We ran r2SCAN meta-GGA on a Sn-on-Sb substitution in BaMg2SbBi [P3m1] (1-in-9 replacement) (remark: doubtful) and found that its ΔE_sub is 1.8 eV.

We ran HSE06+D3(BJ) on Sb13PSe14Te7 [R3] and found that its calculated widest DOS gap near the Fermi level EF is 0.511 eV and its calculated HOMO-LUMO energy gap ΔEHL is 0.511 eV.

We ran DFT (PBEsol) on PbLa2Ge2 [P4/mbm] and found that its near-Fermi-level density of states (DOS, window half-width ≈ 0.4 eV) is 0.441 states/eV per atom.

When a (001)-oriented ZnRuO4 surface [P2/c] (d_slab = 7.5 Å) is calculated with r2SCAN meta-GGA, the E_vac − E_CBM is 6.3 eV.

We ran r2SCAN meta-GGA on neutral Hf on the Ti site in Ti2HfSi2 [P4/mbm] (calculated in a cell of 30 atoms) and found that its near-Fermi-level density of states (DOS, window half-width ≈ 0.4 eV) is 0.654 states/eV per atom.

When Fe2Nb2Sc2Si3Ge [Cm] is calculated with MACE-MPA-0 (machine-learned potential), the B0 is 148 GPa.

We ran optB88-vdW on a neutral interstitial H atom in LiK2BO3 [C2] (calculated in a cell of 28 atoms) and found that its total spin magnetic moment of the cell is 1 μB and its maximum spin magnetic moment on a single atom is 0.442 μB.

When a (100)-oriented molybdenum diphosphide surface [Cmc2_1] (d_slab = 6.2 Å) is calculated with r²SCAN+rVV10, the γ_surf is 2.7 J/m^2.

When ZrCo6Si4 [P-6m2] is calculated with DFT (PBEsol), the near-Fermi-level density of states (DOS, window half-width ≈ 0.4 eV) is 0.649 states/eV per atom.

We ran r2SCAN meta-GGA on a (100)-oriented RhGeO4 surface [Cmmm] (d_slab = 12.6 Å) and found that its near-Fermi-level density of states (DOS, window half-width ≈ 0.2 eV) is 0.524 states/eV per atom.

When Lu4SrBa2O9 [R32] is calculated with HSE06 hybrid DFT, the mean atomic volume is 16 Å³/atom.

We ran PBEsol+D3 on N substituting for O (site 3 of 4) in BaGa4O7 [C2/c] (1 in 14) (remark: doubtful: it includes the strain energy of another functional's geometry) and found that its ΔE_sub is 4.5 eV.

When a neutral La monovacancy in Pd4ScLa2Si3 [P-4m2] (30-atom host supercell, chemical potentials taken from the elemental phases) is calculated with PET-OMAD-S (machine-learned potential), the E_f is 3.6 eV.

We ran HSE06 hybrid DFT on the (100) surface of SrMgPdSi2 [I-4m2] (4.2 Å film) (remark: doubtful: it includes the strain energy of another functional's geometry) and found that its γ_surf is 0.9 J/m^2.

When neutral Pd on the Te site (5-fold site) in Pd6LaTe2 [Cm] (calculated in a cell of 36 atoms) is calculated with DFT (PBEsol), the near-Fermi-level density of states (DOS, window half-width ≈ 0.4 eV) is 0.525 states/eV per atom.

When a (10-10)-oriented Au5Y3 surface [P-62m] (d_slab = 12.6 Å) is calculated with r2SCAN meta-GGA, the γ_surf is 1.3 J/m^2.

When a film, in (100) orientation, of AlZr2Si2 (slab thickness of about 8 Å, indexed in the ordered cell, Al atoms nearest the surface replaced with In) is calculated with DFT (PBEsol), the near-Fermi-level density of states (DOS, window half-width ≈ 0.2 eV) is 0.617 states/eV per atom.

When a Br-on-O substitution (4-fold site) in Ti4O5 [I4/m] (1-in-20 replacement) is calculated with DFT (PBEsol), the ΔE_sub is 5.7 eV.

When Cu4RuNb [F-43m] is calculated with DFT (PBEsol), the ν_VRH is 0.325.

When FeMn [R-3m] is calculated with PBEsol+DMFT, the largest long-lived d-shell local moment in the paramagnetic state is 1.963 μB and the highest instantaneous on-site magnetic moment of the d electrons is 2.678 μB.

We ran r2SCAN meta-GGA on a (110)-oriented WYC2 surface [Pnma] (d_slab = 5.8 Å) and found that its nearest-neighbor distance averaged over all atoms is 2.048 angstrom, its slab thickness d between the centres of the outermost atoms is 4.958 angstrom and its minimum atomic pair distance r_min is 1.834 angstrom.

We ran DFT (PBEsol) on a (10-10)-oriented Hf3Sc2N4 surface [P-3m1] (d_slab = 8.3 Å) and found that its work function is 3.7 eV.

When InZnN [P4/nmm] is calculated with r2SCAN meta-GGA, the near-Fermi-level density of states (DOS, window half-width ≈ 0.4 eV) is 0.316 states/eV per atom.

When Ag substituting for Bi in Bi2S3O12 [C2/c] (1 in 4) is calculated with HSE06 hybrid DFT, the calculated widest DOS gap near the Fermi level EF is 4.334 eV and the calculated HOMO-LUMO energy gap ΔEHL is 0.850 eV.

We ran HSE06 hybrid DFT on Ta substituting for Ge (7-fold site) in Pt3Ge2 [Cmcm] (1 in 12) and found that its near-Fermi-level density of states (DOS, window half-width ≈ 0.4 eV) is 0.288 states/eV per atom.

When the (11-20) surface of Ir2BiO6 [P-31m] (5.3 Å film) is calculated with HSE06 hybrid DFT (remark: not the ground state; doubtful), the E_vac − E_CBM is 5.7 eV.

We ran r2SCAN meta-GGA on a Sn-on-Sb substitution in BiCa2SbO6 [R-3] (1-in-4 replacement) (remark: doubtful) and found that its total spin magnetic moment of the cell is 0.407 μB and its maximum spin magnetic moment on a single atom is 0.030 μB.

We ran mBEEF on a Te-on-Se substitution (next to 6 La) in YLa4Se5 [I4/mmm] (1-in-25 replacement) and found that its near-Fermi-level density of states (DOS, window half-width ≈ 0.4 eV) is 0.604 states/eV per atom.

We ran r2SCAN meta-GGA on a Sn-on-In substitution in TiAl3-type InPd3 [I4/mmm] (1-in-8 replacement) and found that its lattice parameter a is 4.125 angstrom, its lattice parameter c is 7.517 angstrom, its ⟨d⟩ from the doped site to its 12 NNs is 2.829 angstrom and its lattice volume change on a per-atom basis is 0.011 %.

When the (110) surface of MnGa2O4 [C2/m] (8.6 Å film) is calculated with r2SCAN meta-GGA (remark: not the ground state), the net magnetic moment μ is 0.7 μB/atom.

We ran DFT (PBEsol) on ULaAs2 [P4/mmm] and found that its B0 is 83 GPa.

We ran r2SCAN meta-GGA on RuLu6O12 [R-3] and found that its lattice parameter a is 9.556 angstrom and its lattice parameter c is 9.090 angstrom.